Calculated properties

At the optB88-vdW//rev-vdW-DF2 level, the reaction 2 Ru(Me-amd)2(CO)2(g) + 4 SiHCl3(g) → Ru2Si3(s) + SiCl4(g) + 4 CH3NCCH2(g) + 4 HCN(g) + 4 CO(g) + 4 H2(g) + 8 HCl(g) (Me-amd: N,N'-dimethylacetamidinate) (remark: this method missed its lab check, putting depositions too far uphill) shows a free energy of reaction, ΔGr, at 400 °C and a partial pressure of 1 bar for each gas of 0.70 eV.

At the LAK ΔSCF on r2SCAN geometries level, a hydroxyl's O at interstitial H (charge +1) in low-density amorphous InGaZnO4 (4.75 g/cm³) (remark: a learned potential made the glass; without the cell's charged background, about 0.2 eV higher per unit of positive charge; some sites aren't minima in HSE06; some sites include a lasting rearrangement of the glass) shows an average O 1s binding energy shift of the 4 O atoms coordinated by 1 In, 1 Ga and 1 Zn, with respect to the O average in the defect-free film of 1.97 eV.

According to r2SCAN molecular dynamics, the recoil ejection of F from the surface of (101) surface of α-cristobalite SiO2 bearing 4.9 single silanols per nm², with 0.6 HF per nm² added (kick along the outward normal to the F atom, which has 1 F-Si bond to the surface and lies 1.62 Å below the highest atom, 1.63 nm² cell at 0 K, one trajectory after a recoil of 8.628 eV) has a restoring force on F at 63.34 fs of 0.60 eV/Å, a restoring force on F at 76.84 fs of 0.37 eV/Å, a restoring force on F at 91.84 fs of 0.24 eV/Å, a restoring force on F at 106.84 fs of 0.15 eV/Å and a restoring force on F at 123.34 fs of 0.12 eV/Å.

At the RPBE on r2SCAN geometries level, solute V atoms in Ni2Si [Pnma] (rich limits set by the pure elements or spontaneous vacancies, ignoring other compounds) (remark: the same calculation in r2SCAN missed its lab check) shows an activation energy for Ni-vacancy-mediated diffusion at equilibrium under Ni-rich conditions, referenced to the most stable site of 3.19 eV and a Q (V_Ni mechanism, equilibrium, Si-rich, from the most stable site) of 1.76 eV.

According to binary-encounter-Bethe (BEB) theory on G0W0 levels//ωB97X-D3(BJ), gaseous Sn(tBu)(NMe2)3 (name: (tert-butyl)tris(dimethylamido)tin) (remark: not checked against measurements) has a total electron ionization cross section at 8 eV of 0.0962 Å², a total electron ionization cross section at 10 eV of 1.20 Å², a total electron ionization cross section at 12 eV of 2.75 Å², a total electron ionization cross section at 15 eV of 6.80 Å², a total electron ionization cross section at 20 eV of 16.4 Å² and a total electron ionization cross section at 30 eV of 30.1 Å².

At the r2SCAN level, Ca on Al's site next to Ge on Al's site in wurtzite AlN [P63mc] (charge 0) shows a Bader atomic charge at a single N site (distance to defect centre: 1.3 Å) of -2.05 e, a Bader atomic charge at a single N site (distance to defect centre: 2.4 Å) of -2.15 e, a Bader atomic charge at a single N site (distance to defect centre: 2.5 Å) of -2.15 e, an average Bader charge of 2 N atoms 2.7 Å from the defect center of -2.33 e, a Bader atomic charge at a single N site (distance to defect centre: 3.3 Å) of -2.15 e and a Bader atomic charge at a single N site (distance to defect centre: 3.4 Å) of -2.41 e.

At the r2SCAN level, F on Te's site next to a vacancy of Cd in zinc-blende CdTe [F-43m] (charge -1, Cs symmetry, local vibrational mode: the highest of 2, an asymmetric Cd-F-Cd stretch) shows a harm. freq. of 347 cm-1 and a harmonic wavenumber for a supercell of 64 lattice sites with single-k-point sampling of 348 cm-1.

According to r2SCAN-D4/SMD//B3LYP-D4, HF attack on a Sn(OH)2F-OSn(OH)3 cluster representing SnO2 with Sn–O bond rupture in aqueous medium (3 further explicit waters, etchant at 1 mol/L, an alternative to the lowest path found, a path on which the metal first binds the new group) (remark: this method missed its lab check; the metal has fewer neighbors than in many solids, so may react far more easily than its film; the metal may hold too few waters; ωB97M-V's barriers on metals are below measured ones; forms with a further bridge, which can be much lower, were left out) has an effective activation Gibbs energy at 25 °C (maximum rise above the lowest preceding minimum, reactants included) of 60.8 kJ mol⁻¹.

According to r2SCAN, N_i migration in RuTi [Pm-3m] (at the highest saddle for diffusion in three dimensions, N next to 2 Ti and 4 Ru) has a shortest nitrogen-titanium distance of 1.86 angstrom, a shortest nitrogen-ruthenium distance of 2.05 angstrom, a d(N–nearest ideal Ti site) of 1.56 angstrom and a N jump distance of 1.53 angstrom.

At the PBEsol on HSE06 geometries level, a Tc-on-Hf substitution in monoclinic hafnia [P2_1/c, no. 14] (charge 0, spin 3/2, about C1 symmetry, nucleus: Tc with 6 O at 1.93 to 2.16 Å, part of the defect and with the most spin) (remark: transition-metal guests' couplings missed their lab check; the orbital term is left out, and may be large) shows an a_iso for technetium-99 of -227 MHz and a technetium-99 anisotropic hyperfine coupling b (A∥ = a + 2b) of 9.13 MHz.

According to LDA, Ruddlesden-Popper Sr4Ti3O10 with Sr-site Pb substitution (x = 2/2 per formula unit) (lowest arrangement found, stress-free, space group P-1, the ideal Ruddlesden-Popper cell's axes a ≤ b, single domain at 0 K and fixed strain) (remark: the same calculation in r2SCAN+rVV10 missed its lab check; functionals disagree on whether it's polar) has a ⟨εs⟩ of 135, an εa(0) of 191, a total (electronic + ionic) dielectric constant along b of 138 and a static dielectric tensor component εcc of 74.7.

According to B3LYP-D4/C-PCM with no outer waters, the aqueous [La(C3H3O4)(H2O)8]²⁺ ion (tricapped trigonal prismatic, singlet, ligand bound by 1 carboxyl O, protonated at carboxyl O; ligand, in any protonation state: malonate) has an O-H bond distance (most positive H) of 0.977 angstrom, a zero-point energy correction of 674.0 kJ mol⁻¹ and a ligancy of La of 9.

According to rev-vdW-DF2//r2SCAN+rVV10, the reaction SiH2Cl* + H* → SiH2* + HCl(g) (elimination from an adsorbed fragment; the group's Cl leaves with the other site's H, and its Si atom bonds to that site) at the two atoms of one dimer (Si-SiH2Cl and Si-H) on otherwise H-covered 3C-SiC(001)-2×1 (1.52 nm² cell) (remark: not checked against measurements; a higher saddle may lie on the way; other bonds change too) has a forward reaction barrier, Ea,fwd of 2.53 eV and a reverse barrier height with respect to the products in their adsorbed state of 0.25 eV.

According to r2SCAN with HSE06 band edges, a gadolinium dopant on an aluminum site (Gd_Al) in Ga7AlAs8 [F-43m] (an ordered alloy) has a single stable charge state of the dopant of 0.00 e.

According to r2SCAN+rVV10//rev-vdW-DF2, Rh(C2H4)2(acac) on Rh(211) with 5.6 Al atoms nm⁻² preadsorbed (1.78 nm² cell, acac: acetylacetonate) (remark: the same calculation in rev-vdW-DF2 missed its lab check on clean surfaces; it may split as it lands; the slab's lower magnetic state isn't used) has an adsorption energy (negative values indicate binding) of -3.13 eV.

At the HSE06 on r2SCAN geometries level, an O atom (bonded to 1 Ga and 3 Zn; 3.40 Å from the defect) at interstitial H (charge -1; as H on metal; nearest metals Zn at 1.7 Å, Ga at 1.7 Å, Ga at 2.8 Å, Ga at 3.0 Å and Ga at 3.4 Å) in amorphous GaZnO_x (Ga/Zn = 2/1) (remark: such values missed their lab check; a learned potential made the glass; usually not the lowest form at this charge) shows a NQCC C_Q for ¹⁷O of 2.17 MHz.

According to DD-PBE0, one Cl atom replacing one O atom in amorphous In-Ga-Zn oxide (In:Ga:Zn atomic ratio 5:1:6) (at an O site originally bonded to Ga at 1.87 Å, Zn at 2.02 Å, Zn at 2.10 Å, Zn at 2.14 Å) (remark: a learned potential made the glass; not checked against measurements; one site in one model; one of its charges may have a lower form; may include the glass's own relaxation; includes a lasting rearrangement of the glass) has a (1+/1−) transition level below the conduction band of -0.75 eV.

According to r2SCAN, the 102 O atoms in amorphous In-Ga-Zn oxide (In:Ga:Zn = 1:4:1) (defect-free, quenched sample 6) (remark: not checked against measurements; a learned potential made the glass) has an initial-state contribution to the oxygen 1s binding-energy shift, averaged over the 23 sites bonded to 2 gallium and 1 zinc atoms and referenced to the average of all oxygen sites of -0.02 eV, an initial-state contribution to the oxygen 1s binding-energy shift, averaged over the 3 sites bonded to 2 gallium and 2 zinc atoms and referenced to the average of all oxygen sites of 0.25 eV, an O 1s XPS binding energy shift from the all-O average (initial-state approximation, mean of the 21 sites coordinated to 3 Ga) of 0.18 eV, an initial-state contribution to the oxygen 1s binding-energy shift, averaged over the 7 sites bonded to 2 indium and 1 gallium atoms and referenced to the average of all oxygen sites of 0.03 eV, an initial-state contribution to the oxygen 1s binding-energy shift, averaged over the 23 sites bonded to 1 indium and 2 gallium atoms and referenced to the average of all oxygen sites of 0.06 eV and an avg. O 1s ΔBE vs. overall mean (initial state, 3 sites bonded to 1 In + 2 Ga + 1 Zn) of 0.03 eV.

According to ωB97X-D3(BJ), the transition state of the gas-phase ligand exchange MoHCp(CO)3 + AlCl3 → MoHCl(CO)3 + AlCpCl2 (singlet path, step 1 of 2) has a distance between the Al and C atoms that become bonded in the reaction of 2.09 angstrom and an Al-C Mayer bond order (bond formed by the reaction) of 0.63.

At the LAK on r2SCAN geometries level, the F-43m GaP host with germanium incorporated at 3.12% of the phosphorus lattice positions (7.7×10²⁰ cm⁻³) (periodic array of neutral dopants, at the undoped r2SCAN lattice, no spin-orbit coupling) (remark: not checked against measurements; the mass is rough, as the band is strongly mixed) shows a doped-to-undoped band velocity ratio at the Fermi surface, corrected for supercell band folding of 0.98.

At the PBE0-D3(BJ)/SMD//B3LYP-D4 level, the aqueous reaction of H3PO4 with HfF3-NHHf(OH)3 (a model cluster for the oxidised surface of hafnium nitride) that breaks the Hf–N bond (3 further explicit waters, etchant at 1 mol/L, a path on which the metal first binds the new group) (remark: this method missed its lab check; includes the metal's uptake of water; the metal may hold too few waters; forms with a further bridge, which can be much lower, were left out) shows a ΔGRC relative to isolated reactants (T = 25 °C) of -167.1 kJ mol⁻¹, a ΔG_TS1 relative to the sum of the isolated reactants (Hf–O bond making, T = 25 °C) of -147.9 kJ mol⁻¹, a Gibbs free energy change from the separated reactants to the bond-intact intermediate bearing a new non-water ligand on the metal center at 25 °C of -212.4 kJ mol⁻¹, a Gibbs free energy of TS2 (Hf–N bond cleavage) relative to the separated reactants at 25 °C of -148.5 kJ mol⁻¹ and a free energy of the product complex with respect to the isolated reactants at 25 °C of -264.1 kJ mol⁻¹.

At the r2SCAN level, a palladium dopant on a titanium site (Pd_Ti) in rutile TiO2 (net spin 1 μB at charge -1 and 2 μB at charge -2) (remark: a lower electronic state was found; depends on the cell's size; the host also self-traps holes; from an extrapolated curve; such barriers missed their lab check, and real ones can be far lower) shows a classical hole-capture energy barrier from the crossing of the configuration-coordinate curves, initial charge -2 of 0.09 eV.

At the r2SCAN level, Ti substituting for Ru at the coincidence interface of RuAl(110) with O-terminated α-quartz SiO2(0001) (substituting on the most compressed Ru site, one solute atom per 1.26 nm², matched at 10:6 surface cells, rotated by 0°, SiO2 strained by 1.1% and -1%) (remark: not checked against measurements; an idealized interface, with no sites tried inside the SiO2; the partner has distorted; may not be fully relaxed; the host has moments that may be an artifact; the interface was relaxed in a higher electronic state) shows an E_seg relative to a substitutional site in bulk RuAl (negative if bound) of -0.22 eV.

At the optB88-vdW//rev-vdW-DF2 level, CH3CH2CH2* → CH3CHCH2* + H* on θ-CuAl2(101) (Al/Cu-terminated) (remark: the same calculation in rev-vdW-DF2 missed its lab check) shows an Ea from the adsorbed reactant of 1.26 eV.